{"formula": "Ti4TaRh3", "sg": "P4/mmm", "xc": "r²SCAN", "remark": "elastically unstable", "elastic constant (C11) [GPa]": 199, "elastic constant (C12) [GPa]": 232, "elastic constant (C13) [GPa]": 147, "elastic constant (C33) [GPa]": 255, "elastic constant (C44) [GPa]": 69.0, "elastic constant (C66) [GPa]": 70.3}
{"formula": "KBiP2S7", "sg": "P21/c", "xc": "r2SCAN+rVV10", "electrons per atom (filled shells, K 3p)": 6.0, "band centre from the valence band top (filled shells, K 3p) [eV]": -12.71, "electrons per atom (filled shells, Bi 6s)": 2.0, "band centre from the valence band top (filled shells, Bi 6s) [eV]": -9.53, "electrons per atom (filled shells, Bi 6p)": 2.1, "electrons per atom (filled shells, P 3p)": 2.8}